Simulation summary

| compound | symmetry | case | method | remark | result |
|---|---|---|---|---|---|
| C10H6Cl2N2S2 | No. 2 | at 3 GPa | HSE06+D3(BJ) | - | mean electron mass 0.74 electron masses |
| Zr2PtNiSi2 | No. 160 | - | DFT-r2SCAN | - | volume 18 Å³ per atom |
| HgMn3S2Te2 | No. 160 | - | MACE-MPA-0 (machine-learned potential) | without LO-TO splitting | top optical phonon 275 cm⁻¹ |
| Sc3SbIn2F14 | No. 44 | at 20 GPa | sX-LDA | - | calculated smallest direct gap 3.844 eV |
| C2H12Ga2N2 | No. 14 | - | rVV10 | without LO-TO splitting | top optical phonon 3320 cm⁻¹ |
| Sr2Cu2Al | No. 166 | biaxial ε∥ = +2.4%, (0001) plane | DFT-r2SCAN | - | volume 31 Å³ per atom |
| Ru3PtNiAl5 | No. 99 | - | r2SCAN+rVV10 | - | energy of formation -0.8 eV per atom |
| Fe6CoNi3 | No. 99 | - | DFT-r2SCAN | - | net moment 2.0 μB per atom |
| Pb5SO8 | No. 14 | ε_biax = +2% in the (001) plane, all other strains zero | DFT-PBEsol | - | mean distance to the nearest neighbour 1.984 Å; shortest distance from S to its first shell of neighbours 1.491 Å; longest distance from S to its first shell of neighbours 1.503 Å |
| Al2NP | No. 160 | - | rev-vdW-DF2 | - | energy of formation -0.8 eV per atom |
| double perovskite Ba2CdWO6 | No. 225 | - | DFT-r2SCAN | - | calculated band gap 3.5 eV |
| Bi3InS6 | No. 166 | R-3m chemical order, 0% hetero-pairs | HSE06+D3(BJ) | doubtful: it includes the strain energy of another functional's geometry | energy relative to the R3m order 14.27 meV/atom |
| AgInSn | No. 160 | - | MS-PBEl | - | density of states within about 0.2 eV of the Fermi level 0.415 states/eV per atom; mean Fermi velocity 10.76 10⁵ m/s |
| MoMnAs | No. 129 | +1.5% axial strain in the [100] direction | DFT-PBEsol | - | density of states within about 0.4 eV of the Fermi level 0.731 states/eV per atom; largest spin moment on one atom 2.879 μB; energy relative to the unstrained cell 0.444 meV/atom; uniaxial stress, positive in tension 0.691 GPa |
| Nb4MoGa | No. 124 | - | DFT (LDA) | - | density of states within about 0.4 eV of the Fermi level 1.112 states/eV per atom |
| ScTiHf2Pd12 | No. 139 | -1.5% axial strain in the [100] direction | DFT-HSE06 | - | calculated band gap 0.0 eV |
| NaCuIn2Se4 | No. 42 | - | DFT-PBEsol | - | volume 27 Å³ per atom |
| Sn4SSe3 | No. 12 | -0.8% axial strain in the [001] direction | DFT (LDA) | - | volume 26 Å³ per atom |
| μ-Nb6Co7 | - | at 20 GPa | DFT-PBEsol | - | volume 12 Å³ per atom |
| NbWMo2Te8 | Pmm2 | - | rev-vdW-DF2 | - | volume 26 Å³ per atom |
| C4H4N6S2 | No. 15 | - | DSH | - | calculated band gap 6.3 eV |
| Ca2HfBiO6 | R3 | +2% uniaxial strain along [1-100] | WC | - | density of states within about 0.2 eV of the Fermi level 0.374 states/eV per atom |
| PdAuAg2Si6 | P2 | - | DFT-r2SCAN | - | density of states within about 0.2 eV of the Fermi level 0.309 states/eV per atom |
| Mn5Ni6Si | No. 71 | - | MACE-MPA-0 (machine-learned potential) | - | shear modulus (Hill average) 47.44 GPa; Young's modulus (Hill average) 128.5 GPa; Poisson's ratio (Hill average) 0.355; longitudinal speed of sound in a polycrystal 5.339 km/s; transverse speed of sound in a polycrystal 2.534 km/s; elastic Debye temperature 368.0 K |
| H2AlCl5 | No. 1 | - | r2SCAN+D3(BJ) | doubtful | hole mass (harmonic mean over directions) 4.656 m_e |
| TiTaNbN3 | No. 156 | - | AM05 | - | calculated band gap 0.0 eV |
| CaS2C2O6H6 | R-3 | - | r2SCAN+D3(BJ) | doubtful | hole mass (harmonic mean over directions) 7.144 m_e |
| H-phase Ti2AlC | - | +2% axial strain in the [0001] direction | DFT-r2SCAN | - | density of states within about 0.2 eV of the Fermi level 0.335 states/eV per atom; energy relative to the unstrained cell 4.643 meV/atom; uniaxial stress, positive in tension 5.301 GPa |
| Y4Hf3 | I4/mmm | - | DFT-PBEsol | - | density of states within about 0.2 eV of the Fermi level 1.564 states/eV per atom; shear modulus (Hill average) 28.99 GPa; Young's modulus (Hill average) 74.52 GPa; elastic constant C11 112.1 GPa; elastic constant C12 16.63 GPa; elastic constant C13 47.00 GPa |
| BaPb2Sc4O9 | No. 166 | - | DFT-r2SCAN | - | volume 14 Å³ per atom |
| Pt7Mn4 | No. 2 | - | DFT-r2SCAN | not the ground state | density 15.80 g/cm³; mean distance to the nearest neighbour 2.707 Å; lattice constant a 4.764 Å; lattice constant b 4.841 Å; lattice constant c 7.351 Å; mean distance from the Mn site to its 12 nearest neighbours 2.780 Å |
| Sr2RhAl | No. 160 | - | DFT-HSE06 | without LO-TO splitting | top optical phonon 314 cm⁻¹ |